Computed values

hcp gold
functional: DFT-r2SCAN
interband contribution to ε2 at 3 eV: 7.4
interband contribution to ε2 at 5 eV: 4.4

Sc2Mg3Ag2 (C2/m)
functional: DFT-r2SCAN
interband contribution to ε2 at 0.5 eV: 84
interband contribution to ε2 at 0.75 eV: 49
interband contribution to ε2 at 1 eV: 26
interband contribution to ε2 at 1.25 eV: 17
interband contribution to ε2 at 1.5 eV: 17
interband contribution to ε2 at 2 eV: 12

NiRh4Pd (P4/mmm)
functional: DFT-r2SCAN
interband contribution to ε2 at 0.5 eV: 200
interband contribution to ε2 at 0.75 eV: 109
interband contribution to ε2 at 1 eV: 74
interband contribution to ε2 at 1.25 eV: 54
interband contribution to ε2 at 1.5 eV: 42
interband contribution to ε2 at 2 eV: 27

Mg4PdAg (P4/mmm)
functional: DFT-r2SCAN
interband contribution to ε2 at 0.5 eV: 50
interband contribution to ε2 at 0.75 eV: 52
interband contribution to ε2 at 1 eV: 25
interband contribution to ε2 at 1.25 eV: 13
interband contribution to ε2 at 1.5 eV: 10
interband contribution to ε2 at 2 eV: 19

YIrAl (#57)
functional: DFT-r2SCAN
interband contribution to ε2 at 0.5 eV: 47
interband contribution to ε2 at 0.75 eV: 26
interband contribution to ε2 at 1 eV: 15
interband contribution to ε2 at 1.25 eV: 16
interband contribution to ε2 at 1.5 eV: 21
interband contribution to ε2 at 2 eV: 20

Pt₃Ag₂ (#166)
functional: DFT-r2SCAN
interband contribution to ε2 at 3 eV: 11
interband contribution to ε2 at 5 eV: 5.2

CuAu₅Al₄ (#71)
functional: DFT-r2SCAN
interband contribution to ε2 at 3 eV: 11
interband contribution to ε2 at 5 eV: 4.7

Ba₂RhIrIn₄ (#38)
functional: DFT-r2SCAN
interband contribution to ε2 at 3 eV: 11
interband contribution to ε2 at 5 eV: 5.5

HfTaB2 (Amm2)
functional: DFT-r2SCAN
interband contribution to ε2 at 3 eV: 13
interband contribution to ε2 at 5 eV: 12

Sr5AgGa2 (I4/mcm)
functional: DFT-r2SCAN
interband contribution to ε2 at 0.5 eV: 63
interband contribution to ε2 at 0.75 eV: 38
interband contribution to ε2 at 1 eV: 25
interband contribution to ε2 at 1.25 eV: 18
interband contribution to ε2 at 1.5 eV: 15
interband contribution to ε2 at 2 eV: 13

La₂Rh₂Al (#71)
functional: DFT-r2SCAN
interband contribution to ε2 at 3 eV: 18
interband contribution to ε2 at 5 eV: 6.7

In₃SnSe₄ (#139)
functional: r2SCAN+rVV10
interband contribution to ε2 at 0.5 eV: 25
interband contribution to ε2 at 0.75 eV: 14
interband contribution to ε2 at 1 eV: 21
interband contribution to ε2 at 1.25 eV: 11
interband contribution to ε2 at 1.5 eV: 6.2
interband contribution to ε2 at 2 eV: 6.4

TiCrAg (#129)
functional: DFT-r2SCAN
interband contribution to ε2 at 3 eV: 15
interband contribution to ε2 at 5 eV: 8.3

MgIr₃B (#166)
functional: DFT-r2SCAN
interband contribution to ε2 at 0.5 eV: 33
interband contribution to ε2 at 0.75 eV: 44
interband contribution to ε2 at 1 eV: 47
interband contribution to ε2 at 1.25 eV: 48
interband contribution to ε2 at 1.5 eV: 34
interband contribution to ε2 at 2 eV: 18

LaPtTl (P-62m)
functional: DFT-r2SCAN
interband contribution to ε2 at 3 eV: 13
interband contribution to ε2 at 5 eV: 9.1

Ca5AuSn4 (P4/mmm)
functional: DFT-r2SCAN
interband contribution to ε2 at 3 eV: 8.7
interband contribution to ε2 at 5 eV: 6.1

Cs₂PaW₃O₁₂ (#166)
functional: DFT-r2SCAN
interband contribution to ε2 at 0.5 eV: 0.31
interband contribution to ε2 at 0.75 eV: 0.12
interband contribution to ε2 at 1 eV: 0.17
interband contribution to ε2 at 1.25 eV: 0.19
interband contribution to ε2 at 1.5 eV: 0.19
interband contribution to ε2 at 2 eV: 0.07

Cu₃MoS₄ (#215)
functional: DFT-r2SCAN
interband contribution to ε2 at 0.5 eV: 3.0
interband contribution to ε2 at 0.75 eV: 3.9
interband contribution to ε2 at 1 eV: 1.1
interband contribution to ε2 at 1.25 eV: 0.32
interband contribution to ε2 at 1.5 eV: 0.09
interband contribution to ε2 at 2 eV: 2.6

Sr₂PtBr (#11)
functional: r2SCAN+rVV10
interband contribution to ε2 at 3 eV: 4.6
interband contribution to ε2 at 5 eV: 3.5

PdAuGa₄ (#141)
functional: DFT-r2SCAN
interband contribution to ε2 at 3 eV: 15
interband contribution to ε2 at 5 eV: 3.7

In₂Sn₂Bi (#164)
functional: r2SCAN+rVV10
interband contribution to ε2 at 3 eV: 7.9
interband contribution to ε2 at 5 eV: 1.6

Pt2Ge (Pnma)
functional: DFT-r2SCAN
interband contribution to ε2 at 0.5 eV: 24
interband contribution to ε2 at 0.75 eV: 13
interband contribution to ε2 at 1 eV: 15
interband contribution to ε2 at 1.25 eV: 22
interband contribution to ε2 at 1.5 eV: 27
interband contribution to ε2 at 2 eV: 26

MgAg₇In₂Sn₂ (#139)
functional: DFT-r2SCAN
interband contribution to ε2 at 3 eV: 7.2
interband contribution to ε2 at 5 eV: 3.3

Mg₃TiIr₂ (#227)
functional: DFT-r2SCAN
interband contribution to ε2 at 3 eV: 20
interband contribution to ε2 at 5 eV: 7.1

Mg₅Ag₃ (#140)
functional: DFT-r2SCAN
interband contribution to ε2 at 0.5 eV: 94
interband contribution to ε2 at 0.75 eV: 89
interband contribution to ε2 at 1 eV: 90
interband contribution to ε2 at 1.25 eV: 66
interband contribution to ε2 at 1.5 eV: 49
interband contribution to ε2 at 2 eV: 17

Sc₄Cu₂AuAl (#166)
functional: DFT-r2SCAN
interband contribution to ε2 at 3 eV: 10
interband contribution to ε2 at 5 eV: 9.0

NbFe2 (Fd-3m)
functional: DFT-r2SCAN
interband contribution to ε2 at 3 eV: 18
interband contribution to ε2 at 5 eV: 11

LaY₄Se₅ (#12)
functional: DFT-r2SCAN
interband contribution to ε2 at 0.5 eV: 32
interband contribution to ε2 at 0.75 eV: 8.9
interband contribution to ε2 at 1 eV: 4.4
interband contribution to ε2 at 1.25 eV: 3.0
interband contribution to ε2 at 1.5 eV: 2.4
interband contribution to ε2 at 2 eV: 2.4

La₃Zn₂Ga₄ (#12)
functional: DFT-r2SCAN
interband contribution to ε2 at 3 eV: 11
interband contribution to ε2 at 5 eV: 10

Ni₄InSb (#63)
functional: DFT-r2SCAN
interband contribution to ε2 at 3 eV: 10
interband contribution to ε2 at 5 eV: 9.3

Mo₂CuGa₅ (#65)
functional: DFT-r2SCAN
interband contribution to ε2 at 3 eV: 23
interband contribution to ε2 at 5 eV: 18

Pd₉SnBi₂ (#123)
functional: DFT-r2SCAN
interband contribution to ε2 at 0.5 eV: 46
interband contribution to ε2 at 0.75 eV: 25
interband contribution to ε2 at 1 eV: 27
interband contribution to ε2 at 1.25 eV: 35
interband contribution to ε2 at 1.5 eV: 38
interband contribution to ε2 at 2 eV: 33